First-principles data

A Ga atom (bonded to 5 O at 1.80 to 2.15 Å) in amorphous InGaZnO4 cooled from the melt at 3 K/ps (defect-free, melt-quenched sample 2) was studied in HSE06 on r²SCAN geometries (remark: such values missed their lab check; a learned potential made the glass), where its quadrupole coupling C_Q of ⁷¹Ga equals 13.9 MHz.